When BiS₃SeTl₂Y (Pm, #6) is calculated with HSE06 hybrid DFT (remark: doubtful: it includes the strain energy of another functional's geometry), the E_mix (ref. YTl₂BiS₄ and YTl₂BiSe₄, both P2/m) is 8.659 meV per atom.